## bixbyite In2O3 (Ia-3), Bi on In's site, on the In site with 6 O neighbours at a mean 2.19 Å, net spin 1 μB at charge +1 and 0 μB at charge 0
DD-r²SCAN results
remark: the host also self-traps holes; such barriers missed their lab check, and real ones can be far lower
classical barrier for hole capture at charge state 0 (configuration-coordinate diagram): 0.71 eV
activation barrier for capture of a hole at charge 0, Marcus model: 0.60 eV

## monoclinic HfO2, F(O)-H(i), at the O site with 4 Hf neighbors (average distance 2.20 Å), spin moment 1 μB in the -1 charge state and 0 μB in the -2 charge state, with the -1 charge state in a metastable structure
DFT-HSE06 results
remark: it has rearranged away from the named sites; one charge is never the lowest (negative U); such barriers missed their lab check, and real ones can be far lower
classical electron capture barrier at charge -1 from the configuration coordinate diagram: 0.05 eV
Marcus activation energy for electron capture by the defect in charge state -1: 0.05 eV

## hexagonal GaN, H(i), μ_tot(q = 0) = 1 μB, μ_tot(q = -1) = 0 μB
DFT-r2SCAN results
remark: one charge is never the lowest (negative U); from an extrapolated curve; such barriers missed their lab check, and real ones can be far lower
classical barrier for hole capture at charge state -1 (configuration-coordinate diagram): 0.28 eV

## 4H-SiC, Fe(i), total magnetic moment 3 μB for q = +1 and 2 μB for q = 0, metastable configuration at q = +1
DFT-r2SCAN results
remark: the carrier changes its orbital on the way; from an extrapolated curve; such barriers missed their lab check, and real ones can be far lower
classical electron capture barrier at charge +1 from the configuration coordinate diagram: 1.47 eV
classical barrier for hole capture at charge state 0 (configuration-coordinate diagram): 0.41 eV

## InGaZnO4 (#10), Ga(i), ordered cations, spin moment of 1 μB in the +2 charge state and 0 μB in the +1 charge state, with the +1 state in a metastable geometry
DFT-HSE06 results
remark: one charge is never the lowest (negative U); the same atoms are lower as another defect; such barriers missed their lab check, and real ones can be far lower
classical barrier for hole capture at charge state +1 (configuration-coordinate diagram): 0.85 eV

## A-type La2O3, V(La), total magnetic moment 1 μB for q = 0 and 0 μB for q = -1, metastable configuration at q = -1
DFT-r2SCAN results
remark: the same atoms are lower as another defect; the host also self-traps holes; from an extrapolated curve; such barriers missed their lab check, and real ones can be far lower
classical barrier for hole capture at charge state -1 (configuration-coordinate diagram): 0.06 eV
activation barrier for capture of a hole at charge -1, Marcus model: 0.09 eV

## β-Si3N4, N(Si), μ_tot(q = +1) = 0 μB, μ_tot(q = 0) = 1 μB
DFT-r2SCAN results
remark: the carrier changes its orbital on the way; such barriers missed their lab check, and real ones can be far lower
classical barrier for hole capture at charge state 0 (configuration-coordinate diagram): 0.03 eV

## alpha-quartz SiO2 (P3221), Cr on Si's site, net spin 1 μB at charge +1 and 2 μB at charge 0
DD-r²SCAN results
remark: from an extrapolated curve; such barriers missed their lab check, and real ones can be far lower
classical barrier for hole capture at charge state 0 (configuration-coordinate diagram): 0.25 eV

## wurtzite AlN (P63mc), Ru on Al's site, net spin 1 μB at charge +2 and 0 μB at charge +1
HISS results
remark: from an extrapolated curve; such barriers missed their lab check, and real ones can be far lower
classical barrier for hole capture at charge state +1 (configuration-coordinate diagram): 0.07 eV

## alpha-Ge, N(Ge)-V(Ge), μ_tot(q = -2) = 1 μB, μ_tot(q = -3) = 0 μB
HISS results
remark: the carrier changes its orbital on the way; such barriers missed their lab check, and real ones can be far lower
classical electron capture barrier at charge -2 from the configuration coordinate diagram: 0.01 eV
Marcus activation energy for electron capture by the defect in charge state -2: 0.02 eV
activation barrier for capture of a hole at charge -3, Marcus model: 0.97 eV

## alpha-Al2O3, Ir(i), total magnetic moment 0 μB for q = +3 and 1 μB for q = +2, metastable configuration at q = +2
DD-r²SCAN results
remark: the same atoms are lower as another defect; from an extrapolated curve; such barriers missed their lab check, and real ones can be far lower
classical electron capture barrier at charge +3 from the configuration coordinate diagram: 1.05 eV

## β-Ga2O3 (#12), C(i), total magnetic moment 0 μB for q = 0 and 1 μB for q = -1, metastable configuration at q = 0
HISS results
remark: a lower electronic state was found; one vibration describes it poorly; the host also self-traps holes; such barriers missed their lab check, and real ones can be far lower
classical barrier for hole capture at charge state -1 (configuration-coordinate diagram): 2.31 eV

## ordered Hf0.5Zr0.5O2 (#7), Pt(Hf), μ_tot(q = -3) = 1 μB, μ_tot(q = -4) = 0 μB
DFT-r2SCAN results
remark: it has rearranged away from the named sites; one charge is never the lowest (negative U); one vibration describes it poorly; such barriers missed their lab check, and real ones can be far lower
classical electron capture barrier at charge -3 from the configuration coordinate diagram: 0.02 eV
Marcus activation energy for electron capture by the defect in charge state -3: 0.01 eV

## diamond cubic Si, Pt(Si)-Sn(Si), μ_tot(q = 0) = 0 μB, μ_tot(q = -1) = 1 μB
DD-r²SCAN results
remark: the spin is unsure; from an extrapolated curve; such barriers missed their lab check, and real ones can be far lower
classical electron capture barrier at charge 0 from the configuration coordinate diagram: 0.02 eV

## rock-salt MgO, P(O), μ_tot(q = 0) = 1 μB, μ_tot(q = -1) = 0 μB
DFT-r2SCAN results
remark: the carrier changes its orbital on the way; from an extrapolated curve; such barriers missed their lab check, and real ones can be far lower
classical barrier for hole capture at charge state -1 (configuration-coordinate diagram): 0.53 eV

## cubic GaAs, Hf(Ga), μ_tot(q = +1) = 0 μB, μ_tot(q = 0) = 1 μB
HISS results
remark: such barriers missed their lab check, and real ones can be far lower
classical electron capture barrier at charge +1 from the configuration coordinate diagram: 0.13 eV
Marcus activation energy for electron capture by the defect in charge state +1: 0.12 eV